First-principles data

Calculations on a (010)-oriented BaAl2Si2 surface (Pnma) (8.5 Å thick film) with DFT-PBE yield a surface energy per unit area of 0.77 J m⁻².
With WC, we obtain for a (11-20)-oriented Pd2AuSn2 surface (P3m1) (4.4 Å thick film) (remark: doubtful: it includes the strain energy of another functional's geometry) a surface energy per unit area of 0.99 J m⁻².
Calculations on the (001) surface of WMo2Si6 (C222) (6.6 Å film) with DFT-PBEsol yield a surface energy per unit area of 2.27 J m⁻².
With PET-OMat-S (machine-learned potential), we obtain for the (11-20) surface plane of nickeline (nickel arsenide) (P6_3/mmc) (3.6 Å thick film) a surface energy per unit area of 0.58 J m⁻².